DFT results

formula	space group	theory	result
AgInSnS₄	Imma, no. 74	r2SCAN meta-GGA	rms vibrational amplitude of Sn in the a direction at 298 K 0.090 Å; rms displacement u_rms of Sn along [010] at T = 298 K 0.108 Å; square root of the c-axis mean-square displacement (MSD) of Sn at 298 K 0.096 Å; rms vibrational amplitude of S in the a direction at 298 K 0.096 Å; rms displacement u_rms of S along [010] at T = 298 K 0.101 Å; square root of the c-axis mean-square displacement (MSD) of S at 298 K 0.098 Å
Ag₆CrSiO₈	I4₁/amd, no. 141	r2SCAN meta-GGA	square root of the c-axis mean-square displacement (MSD) of O at 298 K 0.124 Å; rms displacement of O perpendicular to c at 298 K 0.119 Å
TmRuSi	Pnma	r2SCAN meta-GGA	rms vibrational amplitude of Tm in the a direction at 298 K 0.075 Å; rms displacement u_rms of Tm along [010] at T = 298 K 0.073 Å; square root of the c-axis mean-square displacement (MSD) of Tm at 298 K 0.072 Å; rms vibrational amplitude of Ru in the a direction at 298 K 0.065 Å; rms displacement u_rms of Ru along [010] at T = 298 K 0.065 Å; square root of the c-axis mean-square displacement (MSD) of Ru at 298 K 0.071 Å
CsCdAsO₄	P2₁/m, no. 11	r2SCAN meta-GGA	rms vibrational amplitude of Cs in the a direction at 298 K 0.176 Å; rms displacement u_rms of Cs along [010] at T = 298 K 0.146 Å; square root of the c-axis mean-square displacement (MSD) of Cs at 298 K 0.122 Å; rms vibrational amplitude of Cd in the a direction at 298 K 0.099 Å; rms displacement u_rms of Cd along [010] at T = 298 K 0.124 Å; square root of the c-axis mean-square displacement (MSD) of Cd at 298 K 0.120 Å
YZnAsO	P4/nmm, no. 129	r2SCAN meta-GGA	square root of the c-axis mean-square displacement (MSD) of O at 298 K 0.093 Å; rms displacement of O perpendicular to c at 298 K 0.075 Å
NaCN₂H	Pbcm, no. 57	r2SCAN meta-GGA	rms vibrational amplitude of N in the a direction at 298 K 0.147 Å; rms displacement u_rms of N along [010] at T = 298 K 0.113 Å; square root of the c-axis mean-square displacement (MSD) of N at 298 K 0.154 Å; rms vibrational amplitude of H in the a direction at 298 K 0.178 Å; rms displacement u_rms of H along [010] at T = 298 K 0.180 Å; square root of the c-axis mean-square displacement (MSD) of H at 298 K 0.291 Å
MnCo₅Ga₄	P4/mmm, no. 123	r2SCAN meta-GGA	square root of the c-axis mean-square displacement (MSD) of Mn at 298 K 0.060 Å; rms displacement of Mn perpendicular to c at 298 K 0.061 Å; square root of the c-axis mean-square displacement (MSD) of Co at 298 K 0.066 Å; rms displacement of Co perpendicular to c at 298 K 0.068 Å; square root of the c-axis mean-square displacement (MSD) of Ga at 298 K 0.065 Å; rms displacement of Ga perpendicular to c at 298 K 0.066 Å
tremolite Ca₂Mg₅Si₈O₂₂(OH)₂	-	r2SCAN meta-GGA	rms vibrational amplitude of H in the a direction at 298 K 0.111 Å; rms displacement u_rms of H along [010] at T = 298 K 0.183 Å; square root of the c-axis mean-square displacement (MSD) of H at 298 K 0.184 Å; rms vibrational amplitude of Si in the a direction at 298 K 0.064 Å; rms displacement u_rms of Si along [010] at T = 298 K 0.064 Å; square root of the c-axis mean-square displacement (MSD) of Si at 298 K 0.060 Å
LaCuMgSe₃	P2₁/m, no. 11	r2SCAN meta-GGA	rms vibrational amplitude of La in the a direction at 298 K 0.097 Å; rms displacement u_rms of La along [010] at T = 298 K 0.079 Å; square root of the c-axis mean-square displacement (MSD) of La at 298 K 0.095 Å; rms vibrational amplitude of Cu in the a direction at 298 K 0.129 Å; rms displacement u_rms of Cu along [010] at T = 298 K 0.115 Å; square root of the c-axis mean-square displacement (MSD) of Cu at 298 K 0.107 Å
La₂O₂(CO₃)	C2/c, no. 15	r2SCAN meta-GGA	rms vibrational amplitude of O in the a direction at 298 K 0.111 Å; rms displacement u_rms of O along [010] at T = 298 K 0.113 Å; square root of the c-axis mean-square displacement (MSD) of O at 298 K 0.088 Å
NaYS₂	R3̄m, no. 166	r2SCAN meta-GGA	square root of the c-axis mean-square displacement (MSD) of Na at 298 K 0.121 Å; rms displacement of Na perpendicular to c at 298 K 0.135 Å; square root of the c-axis mean-square displacement (MSD) of Y at 298 K 0.097 Å; rms displacement of Y perpendicular to c at 298 K 0.079 Å; square root of the c-axis mean-square displacement (MSD) of S at 298 K 0.093 Å; rms displacement of S perpendicular to c at 298 K 0.088 Å
NaCuPO4	P212121	r2SCAN meta-GGA	rms vibrational amplitude of Na in the a direction at 298 K 0.125 Å; rms displacement u_rms of Na along [010] at T = 298 K 0.122 Å; square root of the c-axis mean-square displacement (MSD) of Na at 298 K 0.125 Å; rms vibrational amplitude of Cu in the a direction at 298 K 0.089 Å; rms displacement u_rms of Cu along [010] at T = 298 K 0.098 Å; square root of the c-axis mean-square displacement (MSD) of Cu at 298 K 0.079 Å
GaAlO₃	R32, no. 155	r2SCAN meta-GGA	square root of the c-axis mean-square displacement (MSD) of Ga at 298 K 0.060 Å; rms displacement of Ga perpendicular to c at 298 K 0.055 Å; square root of the c-axis mean-square displacement (MSD) of Al at 298 K 0.058 Å; rms displacement of Al perpendicular to c at 298 K 0.056 Å; square root of the c-axis mean-square displacement (MSD) of O at 298 K 0.064 Å; rms displacement of O perpendicular to c at 298 K 0.059 Å
VO(SeO₃)·H₂O	P1̄, no. 2	r2SCAN+U+rVV10	rms vibrational amplitude of V in the a direction at 298 K 0.095 Å; rms displacement u_rms of V along [010] at T = 298 K 0.092 Å; square root of the c-axis mean-square displacement (MSD) of V at 298 K 0.074 Å; rms vibrational amplitude of H in the a direction at 298 K 0.221 Å; rms displacement u_rms of H along [010] at T = 298 K 0.180 Å; square root of the c-axis mean-square displacement (MSD) of H at 298 K 0.203 Å
Zr₂RuPdSb₂	I4̄2d, no. 122	r2SCAN meta-GGA	square root of the c-axis mean-square displacement (MSD) of Sb at 298 K 0.066 Å; rms displacement of Sb perpendicular to c at 298 K 0.066 Å
SnP₂N₄	Cmm2, no. 35	r2SCAN meta-GGA	rms vibrational amplitude of Sn in the a direction at 298 K 0.078 Å; rms displacement u_rms of Sn along [010] at T = 298 K 0.072 Å; square root of the c-axis mean-square displacement (MSD) of Sn at 298 K 0.079 Å; rms vibrational amplitude of P in the a direction at 298 K 0.056 Å; rms displacement u_rms of P along [010] at T = 298 K 0.057 Å; square root of the c-axis mean-square displacement (MSD) of P at 298 K 0.058 Å